{"compound": "Rb2MoH4Br2", "space_group": "I4/mmm", "method": "r²SCAN", "V/N [A^3/atom]": 22.7}
{"compound": "Ba2LaTaSe6", "space_group": "R-3", "method": "BLYP", "V/N [A^3/atom]": 33.1}